First-principles data

With PBE0-D3(BJ)//ωB97X-D3(BJ), we obtain for the gas-phase dissociative ionization e⁻ + TaOCl2 → TaOCl + Cl⁺ + 2 e⁻ (remark: not checked against measurements; a ground state's spin is unsure; lacks the spin-orbit correction) a 0 K thermochemical limit for the reaction of 18.31 eV.

Calculations on the gas-phase dissociative ionization e⁻ + SiCpH2 → SiH2 + Cp⁺ + 2 e⁻ with CCSD(T)//ωB97X-D3(BJ) (remark: not checked against measurements) yield a 0 K thermochemical limit for the reaction of 10.44 eV.

With CCSD(T)//ωB97X-D3(BJ), we obtain for the gas-phase dissociative electron attachment e⁻ + SnMe2(SiH3) → SnMe2 + SiH3⁻ (remark: not checked against measurements) a 0 K thermochemical limit for the reaction of 0.23 eV.

Calculations on the gas-phase ion-pair formation e⁻ + BMe(NMe2) → BMe⁺ + NMe2⁻ + e⁻ with PBE0-D3(BJ)//ωB97X-D3(BJ) (remark: not checked against measurements) yield a 0 K thermochemical limit for the reaction of 12.46 eV.